mBEEF run on SrSiVSbO8 in P3 finished: electron effective mass = 0.89 m_e
r2SCAN+D3(BJ)-ATM run on Rb2TeSeS4 in P1, under uniaxial strain of -1.2% in the [001] direction finished: electron effective mass = 0.87 m_e
PBEsol run on Zr2SiGeO8 in I-4m2 (remark: doubtful: two programs disagree under PBEsol) finished: electron effective mass = 1.49 m_e
r²SCAN run on ordered Zr0.75Hf0.25O2 in Pmm2 finished: electron effective mass = 0.87 m_e
r²SCAN run on RuScNaH6 in F-43m, in the unit cell of NaLaRuH6 finished: electron effective mass = 1.24 m_e
r2SCAN+D3(BJ) run on C4H12Si in Pnma finished: electron effective mass = 0.58 m_e
PBEsol run on Sn2Zn3Te2O3 in P1 (remark: doubtful) finished: electron effective mass = 0.24 m_e
rVV10 run on C8H32N4O16P4 in I-4, 1 GPa finished: electron effective mass = 1.06 m_e
r²SCAN run on AlZn2NO2 in Cmc21 finished: electron effective mass = 0.27 m_e
mBJ run on Bi2Si2O7 in Fd-3m finished: electron effective mass = 0.43 m_e
r2SCAN+D3(BJ) run on C4H4GaI3N2 in P-1, +0.8% (001) biaxial strain finished: electron effective mass = 4.98 m_e
r2SCAN+D3(BJ) run on C16H6Cl2N4 in P21/c, 4 GPa finished: electron effective mass = 1.63 m_e